Simulation summary

[MACE-MPA-0+D3(BJ) (machine-learned potential)] LiNbO3-type ZnSnO3 (space group R3c), Nb substituting for Zn, 1 in 8: substitution energy = -0.46 eV
[rev-vdW-DF2] WTiSi3C5 (space group P3m1, trigonal), B replacing C (B_C) (next to 1 Si and 3 Ti), substitution level 1/20 (remark: doubtful: it includes the strain energy of another functional's geometry): substitution energy = 1.68 eV